Simulation summary

We ran ωB97X-D3(BJ) on gaseous BrF3⁻ (doublet, anion of: bromine trifluoride) and found that its stockholder (Hirshfeld) charge on Br is 0.15 e, its minimum Hirshfeld charge on a single F atom is -0.40 e, its most positive F net atomic charge by Hirshfeld partitioning is -0.38 e, its Hirshfeld atomic spin population of bromine is 0.48, its least positive Hirshfeld spin population of any fluorine atom is 0.03 and its most positive spin population of an individual fluorine atom from Hirshfeld analysis is 0.45. We ran ωB97X-D3(BJ) on gaseous BrCN⁻ (doublet, anion of: cyanogen bromide) and found that its stockholder (Hirshfeld) charge on Br is -0.41 e, its stockholder (Hirshfeld) charge on C is -0.17 e, its stockholder (Hirshfeld) charge on N is -0.42 e, its Hirshfeld atomic spin population of bromine is 0.58, its Hirshfeld atomic spin population of carbon is 0.41 and its Hirshfeld atomic spin population of nitrogen is 0.01. When gaseous C6H5Br (name: bromobenzene) is calculated with ωB97X-D3(BJ), the stockholder (Hirshfeld) charge on Br is 0.00 e, the Hirshfeld partial charge on the carbon bearing no hydrogen is -0.04 e and the net charge on each CH group from Hirshfeld population analysis is 0.00 e. When gaseous BrF⁻ (doublet, anion of: bromine monofluoride) is calculated with ωB97X-D3(BJ), the stockholder (Hirshfeld) charge on Br is -0.50 e, the stockholder (Hirshfeld) charge on F is -0.50 e, the Hirshfeld atomic spin population of bromine is 0.61 and the Hirshfeld atomic spin population of fluorine is 0.39.